Crystal	Symmetry	System	Functional	Remark	Result
(001) Ni$_{8}$Cu$_{3}$Ga$_{4}$Ge$_{4}$ surface	Amm2	slab: large	RPBE	-	RPBE ΔE$_{ads}$(*H) -0.27 eV; RPBE adsorption energy of CH$_{3}$ 0.95 eV; relative adsorption energy E$_{ad}$(H) − E$_{ad}$(CH$_{3}$) at the RPBE level -1.23 eV
(110) Cd$_{2}$Cr$_{3}$IrS$_{8}$ surface	Pmma	-	RPBE	-	RPBE ΔE$_{ads}$(*H) -0.03 eV
Co3Ni2Al5	R-3m	(11-20) surface	RPBE	-	RPBE ΔE$_{ads}$(*H) -0.49 eV; RPBE ΔE$_{ads}$(*N) -0.14 eV; RPBE adsorption energy of H relative to that of N -0.35 eV
PdSbSe	P213	(100) surface	RPBE	-	RPBE ΔE$_{ads}$(*H) 0.28 eV
(0001) Pt$_{2}$PbTe surface	P$\bar{6}$m2	-	RPBE	-	RPBE ΔE$_{ads}$(*H) -0.03 eV
(113) LiPt$_{2}$Cu$_{3}$ surface	Pmmm	-	RPBE	-	RPBE ΔE$_{ads}$(*H) -0.56 eV; RPBE adsorption energy of OH -0.21 eV; relative adsorption energy E$_{ad}$(H) − E$_{ad}$(OH) at the RPBE level -0.35 eV
(0001) Zr$_{3}$Ni$_{5}$Pd$_{4}$ surface	P$\bar{3}$m1	slab: large	RPBE	-	RPBE ΔE$_{ads}$(*H) -0.36 eV; RPBE adsorption energy of CO -0.78 eV; relative adsorption energy E$_{ad}$(H) − E$_{ad}$(CO) at the RPBE level 0.42 eV
(104) Fe$_{3}$CoAl$_{4}$ surface	P4/mmm	-	RPBE	-	RPBE ΔE$_{ads}$(*H) -0.58 eV; RPBE ΔE$_{ads}$(*N) -0.85 eV; RPBE adsorption energy of H relative to that of N 0.27 eV
(110) RhPdIn$_{2}$ surface	Fm$\bar{3}$m	-	RPBE	-	RPBE ΔE$_{ads}$(*H) -0.07 eV
(001) Pd$_{5}$Cd surface	C2/m	-	RPBE	-	RPBE ΔE$_{ads}$(*H) -0.23 eV; RPBE ΔE$_{ads}$(*S) -0.60 eV; RPBE adsorption energy of H relative to that of S 0.36 eV
(01$\bar{1}$5) MnRh$_{2}$Ga$_{2}$Al$_{2}$ surface	R$\bar{3}$m	-	RPBE	-	RPBE ΔE$_{ads}$(*H) -0.16 eV
(001) ZrSiSb surface	P4/nmm	slab: large	RPBE	-	RPBE ΔE$_{ads}$(*H) 0.06 eV; RPBE adsorption energy of CO -0.30 eV; relative adsorption energy E$_{ad}$(H) − E$_{ad}$(CO) at the RPBE level 0.35 eV
ruarsite (RuAsS)	-	(100) facet	RPBE	-	RPBE ΔE$_{ads}$(*H) -0.01 eV
MgZr$_{2}$Ta$_{3}$C$_{6}$	C2/m	slab: large	RPBE	-	RPBE ΔE$_{ads}$(*H) -0.38 eV; RPBE ΔE$_{ads}$(*S) -0.93 eV; RPBE adsorption energy of H relative to that of S 0.55 eV
(100) MgCu$_{4}$In surface	F$\bar{4}$3m	-	RPBE	-	RPBE ΔE$_{ads}$(*H) -0.18 eV
(001) Ir$_{4}$Be$_{3}$Zn surface	P4/mmm	-	RPBE	-	RPBE ΔE$_{ads}$(*H) -0.47 eV; RPBE adsorption energy of OH -0.20 eV; relative adsorption energy E$_{ad}$(H) − E$_{ad}$(OH) at the RPBE level -0.27 eV
CoNi4Be5	R-3m	slab: large	RPBE	-	RPBE ΔE$_{ads}$(*H) -0.70 eV
CoNiAlSi2	P3m1	-	RPBE	−0.15 eV on another face	RPBE ΔE$_{ads}$(*H) -0.36 eV
(100) BaRh$_{2}$Bi$_{2}$ surface	P2$_{1}$/m	slab: large	RPBE	-	RPBE ΔE$_{ads}$(*H) -0.21 eV; RPBE ΔE$_{ads}$(*S) -0.97 eV; RPBE adsorption energy of H relative to that of S 0.76 eV
PtAu7	Fm-3m	(111) surface	RPBE	-	RPBE ΔE$_{ads}$(*H) -0.22 eV; RPBE adsorption energy of CO -1.36 eV; relative adsorption energy E$_{ad}$(H) − E$_{ad}$(CO) at the RPBE level 1.14 eV
(10$\bar{1}$0) NiAs-type IrSb surface	-	slab: large	RPBE	-	RPBE ΔE$_{ads}$(*H) -0.39 eV; RPBE adsorption energy of OOH 3.92 eV; relative adsorption energy E$_{ad}$(H) − E$_{ad}$(OOH) at the RPBE level -4.31 eV
(111) Ag$_{27}$In$_{4}$P surface	Pm$\bar{3}$m	slab: large	RPBE	-	RPBE ΔE$_{ads}$(*H) -0.26 eV; RPBE ΔE$_{ads}$(*Cl) -0.74 eV; RPBE adsorption energy of H relative to that of Cl 0.49 eV
Ni3In	P63/mmc	(10-10) surface, slab: large	RPBE	-	RPBE ΔE$_{ads}$(*H) -0.43 eV
Re2C	P63/mmc	slab: large	RPBE	−0.76 eV on another face	RPBE ΔE$_{ads}$(*H) -0.96 eV
(001) Ir$_{2}$SiTe$_{3}$ surface	P2$_{1}$	-	RPBE	-	RPBE ΔE$_{ads}$(*H) -0.45 eV
Cu$_{3}$AsSe$_{3}$S	Cm	-	RPBE	-	RPBE ΔE$_{ads}$(*H) -0.32 eV; RPBE adsorption energy of CO -0.41 eV; relative adsorption energy E$_{ad}$(H) − E$_{ad}$(CO) at the RPBE level 0.09 eV
Li7Pt2Ag9Sn6	P3m1	(10-10) surface	RPBE	-	RPBE ΔE$_{ads}$(*H) -0.37 eV; RPBE ΔE$_{ads}$(*S) -1.66 eV; RPBE adsorption energy of H relative to that of S 1.28 eV
AuMn$_{2}$Te$_{6}$(0 1 0) slab	No. 61	slab: large	RPBE	-	RPBE ΔE$_{ads}$(*H) 0.58 eV; RPBE adsorption energy of CO -0.55 eV; relative adsorption energy E$_{ad}$(H) − E$_{ad}$(CO) at the RPBE level 1.13 eV
(001) Ir$_{2}$ZnTe surface	P4/nmm	slab: large	RPBE	-	RPBE ΔE$_{ads}$(*H) 0.08 eV; RPBE adsorption energy of OOH 4.52 eV; relative adsorption energy E$_{ad}$(H) − E$_{ad}$(OOH) at the RPBE level -4.44 eV
(100) CoSbAs surface	P2$_{1}$/c	-	RPBE	-	RPBE ΔE$_{ads}$(*H) 0.04 eV
(001) Zr$_{4}$Pt$_{13}$Au$_{3}$ surface	Pmm2	-	RPBE	-	RPBE ΔE$_{ads}$(*H) -0.06 eV; RPBE adsorption energy of OH 0.81 eV; relative adsorption energy E$_{ad}$(H) − E$_{ad}$(OH) at the RPBE level -0.87 eV